First-principles data

At the sX-LDA level, triclinic PbSnS2 [No. 2] shows a calculated energy separation between the highest filled and lowest empty states of 0.000 eV. At the OFR2 level, a Te-for-As substitution (Te_As) (site 1 of 3) in rhombohedral Ga5PAs3Sb [No. 160] (1 in 12) shows a calculated energy separation between the highest filled and lowest empty states of 0.000 eV. According to r2SCAN+rVV10, a neutral Ga-site vacancy (V_Ga) in hexagonal Fe3GaSn2 [No. 191] (36-atom cell) (remark: doubtful: the moment doesn't fit the electron count, so bands are partly filled on this k-mesh) has a calculated energy separation between the highest filled and lowest empty states of 0.000 eV. According to HSE06, triclinic K2Cu3Se4O12 [No. 2] has a calculated energy separation between the highest filled and lowest empty states of 3.259 eV and a largest atomic spin magnetic moment of 0.784 μ_B. At the HSE06 level, a neutral Br-site vacancy (V_Br) in monoclinic FeOBr [No. 13] (24-atom cell) shows a calculated energy separation between the highest filled and lowest empty states of 1.101 eV, a total magnetic moment per cell of 1 μ_B and a largest atomic spin magnetic moment of 4.000 μ_B. At the HSE06+D3(BJ) level, a Sn-for-Se substitution (Sn_Se) (site 1 of 2) in ε-GaSe (1 in 16) shows a calculated energy separation between the highest filled and lowest empty states of 0.000 eV. According to HSE12, WMn2Si [P4/mmm] has a calculated energy separation between the highest filled and lowest empty states of 0.000 eV. According to HSE06, a neutral P vacancy (site 1 of 4) in In2GaP2As [Cm] (36-atom cell) has a calculated energy separation between the highest filled and lowest empty states of 0.000 eV. At the mBJ level, neutral interstitial Cl (Cl_i) in trigonal TlHgInCl6 [No. 149] (27-atom cell) shows a calculated energy separation between the highest filled and lowest empty states of 1.739 eV. According to SCAN+rVV10, P substituting for S (site 1 of 3) in Cu2GeS3 [Fdd2] (1 in 12) has a calculated energy separation between the highest filled and lowest empty states of 0.000 eV. According to PBEsol, a neutral In antisite on the Al site (In_Al) (site 3 of 3) in trigonal In3Al3PSb5 [No. 156] (36-atom cell) has a calculated energy separation between the highest filled and lowest empty states of 0.000 eV. According to DD-RSH-CAM, a Bi-for-Si substitution (Bi_Si) in hexagonal ordered Sn1.5Si1.5N4 [No. 174] (1 in 6) has a calculated energy separation between the highest filled and lowest empty states of 0.000 eV. At the AM05 level, Au substituting for Ni in Ti3Ni4Ge2Si2 [C2/m] (1 in 12) shows a calculated energy separation between the highest filled and lowest empty states of 0.000 eV. At the HSE06 level, monoclinic CaV2O5 [No. 11] shows a calculated energy separation between the highest filled and lowest empty states of 3.136 eV and a largest atomic spin magnetic moment of 0.701 μ_B. According to GFN1-xTB (tight binding), a neutral Cu interstitial in Ge11Si [P-4m2] (24-atom cell) has a calculated energy separation between the highest filled and lowest empty states of 0.000 eV. According to PBEsol, a Ga-for-Hg substitution (Ga_Hg) (site 3 of 4) in trigonal CdHg2Te3 [No. 156] (1 in 12) has a calculated energy separation between the highest filled and lowest empty states of 0.000 eV. According to optPBE-vdW, Sb substituting for P (site 4 of 5) in In5GaP5As [P3m1] (1 in 20) has a calculated energy separation between the highest filled and lowest empty states of 0.019 eV. According to HSE06, a Ga-for-Si substitution (Ga_Si) in Zn2SiO4-V [No. 74] (1 in 4) has a calculated energy separation between the highest filled and lowest empty states of 0.000 eV. According to vdW-DF3-opt1, an In-for-Sn substitution (In_Sn) (site 5 of 6) in monoclinic Sn3Ge3Si [No. 8] (1 in 18) has a calculated energy separation between the highest filled and lowest empty states of 0.000 eV. According to vdW-DF2, an In-for-Hg substitution (In_Hg) (next to 4 S) in monoclinic Cd3Hg3S5Te [No. 8] (1 in 9) has a calculated energy separation between the highest filled and lowest empty states of 0.000 eV. At the WC level, a Re-for-In substitution (Re_In) in InAs (12.5% Re) shows a calculated energy separation between the highest filled and lowest empty states of 0.000 eV. According to HSE12, In6P4AsSb [P3m1] has a calculated energy separation between the highest filled and lowest empty states of 0.079 eV. According to MS0, a neutral Sb antisite on the Al site (Sb_Al) (site 5 of 5) in monoclinic InAl5Sb6 [No. 6] (24-atom cell) has a calculated energy separation between the highest filled and lowest empty states of 0.000 eV. At the HSE06 level, a neutral Ge vacancy (site 3 of 7) in Ge7Si7C2 [Cm] (32-atom cell) shows a calculated energy separation between the highest filled and lowest empty states of 0.000 eV.